Simulation summary

MgZnSe2 (I-42d) by hybrid DFT (HSE06) → theoretical band gap 3.1 eV
Mg4RhPd2Ag (R-3m, #166), (11-20)-plane biaxial strain: +3%, cell clamped out of plane by DFT (PBEsol) → theoretical band gap 0.0 eV